DFT results

Compound & Space group & System & Functional & Remark & Result \\
\hline
F on O's site in amorphous Ga2O3 & - & at an O site originally bonded to Ga at 1.81 Å, Ga at 1.87 Å, Ga at 1.92 Å, Fermi level at the conduction band minimum, against ½F2 and ½O2 & r2SCAN & a learned potential made the glass; not checked against measurements; one site in one model; includes a lasting rearrangement of the glass & formation energy (charge -1) 0.54 eV \\
gaseous isobutane & - & C atom (bonded to H and 3 C), isolated molecular species & HSE06 ΔSCF on r²SCAN+rVV10 geometries & - & core-level C 1s binding energy (from the vacuum level, calibrated to one measured line) 290.70 eV; core-level C 1s binding-energy shift (relative to C bonded to 4 H in gaseous CH4) -0.14 eV \\
amorphous ternary oxide containing indium and zinc in a mole ratio of 1 to 1 & - & In atom (neighbours O at 2.11, 2.16, 2.26, 2.30 and 2.38 Å; H at 1.86 Å; nearest metal Zn at 3.18 Å; 1.86 Å from the defect) at an O vacancy holding one H (charge +1; as H on metal; the missing O was bonded to 4 In; nearest metals In at 2.1 Å, In at 2.2 Å, In at 2.8 Å, Zn at 3.2 Å and In at 3.2 Å) & r²SCAN ΔSCF & not checked against measurements; a learned potential made the glass; includes a lasting rearrangement of the glass; without the cell's charged background, about 0.2 eV higher per unit of positive charge & core-level In 3d binding-energy shift (relative to its element's mean in the defect-free film) -0.10 eV \\
first intermediate in the aqueous cleavage of the Si-N bond of Si(NH2)2(OH)-NHSiH3 (a cluster model of silicon nitride) by H3PO4 with H3O⁺ & - & 3 further explicit waters, etchant at 1 mol/L, its parts already together, associative path; at this point: adduct & ωB97M-V/SMD//B3LYP-D4 & - & Si-N Wiberg bond order (bond to the leaving group) 0.80; intrinsic atomic orbital charge on the central Si 1.80 e; intrinsic atomic orbital charge on the leaving N -1.18 e \\
gas-phase dissociative electron attachment e⁻ + AlH2(SMe) → AlH(SMe)⁻ + H & - & - & r²SCAN-D4//ωB97X-D3(BJ) & not checked against measurements & thermochemical threshold energy at 0 K 2.03 eV \\
CH3CH2CH2CH2 adsorbed on the Si-terminated Mo3Si(110) surface & - & - & r²SCAN+rVV10//rev-vdW-DF2 & the same calculation in rev-vdW-DF2 missed its lab check & formation energy (against CH4(g) and H2(g)) 2.01 eV \\
2H-WSe2 (P63/mmc) with Re on 4.17% of the W sites (6.7×10²⁰ cm⁻³) & - & bulk layered crystal, periodic array of neutral dopants, at the undoped r2SCAN+rVV10 lattice, site symmetry mm2, no spin-orbit coupling & TASK on r²SCAN+rVV10 geometries & not checked against measurements; another form is close in energy, and other methods may prefer it & shift of the valence band edge on doping (aligned at the host's cores) -0.032 eV; spectral weight kept by the valence band edge 97 %; share of the valence band edge on Re 4.5 %; spin splitting of the valence band edge (minority minus majority) 0.041 eV; shift of the conduction band edge on doping (aligned at the host's cores) -0.032 eV; spectral weight kept by the conduction band edge 73 % \\
near-interface trivalent germanium (two Ge back bonds, one O back bond), HfO2 on Ge(001) & - & 0.4 Å into the Ge from interface 2, the lower (001) face of Ge against HfO2, total charge +1, reaction: Ge-H + H on an anion → bare Ge + H2 & r²SCAN + transition-state theory with a kT/h prefactor & one path at one site in one model; not checked against measurements & log10 of the zero-point-corrected forward rate per second (at 125 °C) -24.4; log10 of the zero-point-corrected forward rate per second (at 400 °C) -9.0 \\
initially bare C-type (bixbyite) Y2O3(111) after HCl adsorption to a surface coverage of 0.5 per square nanometer & - & 1.94 nm² surface cell & r²SCAN+rVV10 & - & highest occupied level of the slab's upper half (relative to vacuum) -5.87 eV; lowest unoccupied level of the slab's upper half (relative to vacuum) -2.00 eV \\
amorphous TiO2 with 4.1×10¹⁴ OH/cm² & - & reaction O-H* + HfCl4 → O-HfCl3* + HCl at a full inhibitor layer of acetic acid (bound by AcOH + OH* → C2H3O2* + H2O; 4.1 per nm²), less one molecule per cell,, 1.46 nm² supercell & r²SCAN+rVV10 & one patch of a glass that a learned potential made & reacting H-Cl distance at the transition state 1.46 Å; reacting Hf-O distance at the transition state 1.97 Å; reacting O-H distance at the transition state 1.32 Å; reacting Hf-Cl distance at the transition state 3.05 Å \\
the reaction IrCp(CO)2* + O* → IrCp(CO)* + CO2* on Ir(111) & - & - & harmonic transition-state theory on r²SCAN+rVV10//rev-vdW-DF2 & the same calculation in rev-vdW-DF2 missed its lab check on barriers; a lower minimum than the products' lies just after the saddle; only an estimate, as no saddle converged & log10 of the backward rate constant in s⁻¹ (300 °C, per site at unit coverages) 8.1 \\
electron-impact ion-pair formation from gas-phase SnF4(PH3) producing SnF4⁻ and PH3⁺ & - & - & ωB97M-V//ωB97X-D3(BJ) & not checked against measurements & thermochemical threshold energy at 0 K 7.90 eV \\
reaction Ni(tmeda)Cl2(g) + 5/2 AlH(CH3)2(g) → NiAl(s) + 5/6 Al(CH3)3(g) + 2/3 AlCl3(g) + tmeda(g) + 5/2 CH4(g) & - & tmeda: tetramethylethylenediamine & RPBE//rev-vdW-DF2 & this method missed its lab check, putting depositions too far uphill & electronic reaction energy -5.66 eV; reaction free energy with each gas at 1 bar (200 °C) -6.16 eV; reaction free energy with each gas at 1 bar (300 °C) -6.30 eV; reaction free energy with each gas at 1 bar (400 °C) -6.42 eV \\
Mo & - & V_{Mo}-mediated Cr_{Mo} diffusion, path: the lowest for long-range travel & r2SCAN & a rival form or path lies close; the same calculation in PBEsol missed its lab check & migration volume (positive if pressure raises the barrier) 0.6 Å³; slope of the migration barrier with tensile biaxial strain in the (110) plane (minimum over orientations) -57 meV/%; slope of the migration barrier with tensile biaxial strain in the (110) plane (maximum over orientations) 34 meV/%; slope of the migration barrier with tensile strain under uniaxial stress along [100] (minimum over orientations) -9 meV/%; slope of the migration barrier with tensile strain under uniaxial stress along [100] (maximum over orientations) -3 meV/% \\
Ru(PhEt)(chd) adsorbed on Ru(0001) precovered with 5.0 H per nm² & - & 1.59 nm² cell, PhEt: ethylbenzene, chd: 1,3-cyclohexadiene & rev-vdW-DF2 & the search may have missed a lower arrangement of the layer & shortest bond from adsorbate C to surface Ru 2.22 Å; longest C-C bond length within the adsorbate 1.54 Å; longest Ru-C bond length within the adsorbate 2.33 Å \\
(100) HfF4 with one additional HfF4 unit & - & reaction Hf(PMe3)* + PMe3(g) → Hf(PMe3)2* at the added Hf atom (originally bonded to 6 F), 1.52 nm² surface cell & r²SCAN+rVV10 & not checked against measurements; a state may be metastable & reaction energy of the ligand's uptake -1.21 eV \\
rock-salt LuBi & Fm-3m & r2SCAN structure & r²SCAN + Boltzmann transport with a constant mean free path & not checked against measurements; without dispersion, so weakly bound layers or chains may lie too far apart & transverse orbital magnetoresistance Δρ/ρ (averaged over three axes, with field times mean free path at 100 T nm) 1.6 %; transverse orbital magnetoresistance Δρ/ρ (averaged over three axes, with field times mean free path at 1000 T nm) 92 %; longitudinal orbital magnetoresistance Δρ/ρ (averaged over three axes, with field times mean free path at 100 T nm) 0.096 %; longitudinal orbital magnetoresistance Δρ/ρ (averaged over three axes, with field times mean free path at 1000 T nm) 1.9 % \\
bare Cu(111) & - & reaction Hf(NMe2)4 → C8H23HfN4* + H* (by C-H scission; Hf(NMe2)4 = tetrakis(dimethylamido)hafnium) at a full inhibitor layer of 3-hexyne (bound by hexyne → C6H9* + ½ H2; 2.7 per nm²), less one molecule per cell,, 1.48 nm² cell, gas at 10 Pa & transition-state theory on optB88-vdW//r²SCAN+rVV10 & not checked against measurements; an unconfirmed saddle; assumes that the H is carried off; the inhibitors move aside, over an unknown barrier; with estimated vibrations & log10 of the net rate per site in s⁻¹, ignoring competing reactions (150 °C) -6.3; log10 of the net rate per site in s⁻¹, ignoring competing reactions (250 °C) -6.2; log10 of the net rate per site in s⁻¹, ignoring competing reactions (350 °C) -6.0 \\
Si & - & interstitial palladium atom, minimum-energy configuration at every charge state & HSE06 & - & relaxation volume (charge 0) 8.0 Å³; slope of the formation energy with tensile biaxial strain in the (001) plane (charge 0) -62 meV/%; slope of the formation energy with tensile strain under uniaxial stress along [110] (charge 0) -29 meV/% \\
otherwise hydrogen-covered (0001) face of 4H-SiC with bilayer steps & - & reaction SiCl2(g) + CH3* → CH2(SiHCl2)* (insertion in a surface bond) at a surface C atom at a step's edge, neighbouring C capped by H, 2.62 nm² simulation cell & rev-vdW-DF2//r²SCAN+rVV10 & not checked against measurements & activation barrier (from the adsorbed state) 2.02 eV; transition-state energy (relative to the separated reactants) 1.56 eV; reverse barrier 2.85 eV; overall barrier (largest rise from any state to a later one) 2.02 eV \\
MgZn2-type CsNa2 & - & r2SCAN-optimized geometry & HSE06 & - & ballistic conductance per area (across the (0001) plane) 0.175 ×10¹⁵ S/m²; ballistic conductance per area (across the (10-10) plane) 0.202 ×10¹⁵ S/m²; ballistic conductance per area (across the (11-20) plane) 0.203 ×10¹⁵ S/m²; ballistic conductance per area (across the (10-11) plane) 0.217 ×10¹⁵ S/m² \\
β-Si3N4(0001) covered with NH2 (6.0 nm⁻²) and NH (6.0 nm⁻²) & - & band of the twist of SiH2 bonded to I and N (mixed with the bend of NH bonded to two Si; skeletal bend at SiH2 bonded to I and N; one mode per cell) at the reacting site after the step N-H* + SiH2I2 → N-SiH2I* + HI, cell area 1.5 nm² & PBEsol & such values missed their lab check in r2SCAN+rVV10; the product may have lower forms & harmonic wavenumber 792 cm-1 \\
In–Te pair (neutral atoms, isolated) & - & lowest electronic state found, unrestricted calculation & scalar-relativistic r²SCAN & - & net number of unpaired spins (2.4 Å apart) 1 \\
α-cristobalite SiO2(101) with 4.9 single silanols per nm² & - & etch step (*O)2SiF2 + SF4(g) → (*O)SiF3 + *OSF3 (SF4 breaking the Si-O back bond; once the site has reacted with 1 HF), 1.63 nm² cell & HSE06-D3(BJ)//r²SCAN+rVV10 & - & computed gap of the thin slab with its surface states (before the step) 7.72 eV; highest occupied level of the slab (before the step, relative to vacuum) -9.16 eV; lowest unoccupied level of the slab (before the step, relative to vacuum) -1.44 eV; computed gap of the thin slab with its surface states (with the products adsorbed) 6.80 eV \\